Computed values

RuSn2 in P4_2/mnm; PET-MAD-S 1.6+D3(BJ) (machine-learned potential) (remark: without LO-TO splitting); highest zone-center phonon 262 cm⁻¹